DFT results

Crystal & Space group & Functional & Enthalpy of mixing ΔH_mix from the R-3m end members CsRhSe2 and CsRhS2 [meV/atom] \\
\hline
Cs2Rh2Se3S & Cm & DFT-r2SCAN & 6.751 \\